DFT results

AlN, hafnium–vacancy complex (Hf_Al–v_N), charge +1, spin 1/2, about Cs symmetry, nucleus: Al with 3 N at 1.86 to 1.89 Å, 2.98 Å from the atom with the most spin by r²SCAN on HSE06 geometries → e²qQ/h of ²⁷Al 13.4 MHz, N↑ − N↓ in the atom's Voronoi cell 0.031 electrons
α-Al2O3 (space group R-3c), technetium substitutional on aluminum, charge +2, spin 1, about C1 symmetry, nucleus: Al with 6 O at 1.79 to 2.12 Å, 2.88 Å from the atom with the most spin by hybrid DFT (HSE06) → e²qQ/h of ²⁷Al -3.86 MHz, η_EFG 0.46, N↑ − N↓ in the atom's Voronoi cell 0.003 electrons, atomic s spin population ρs (PAW sphere) 0.001 electrons, p-projected spin magnetization within the atom's PAW sphere 0.001 electrons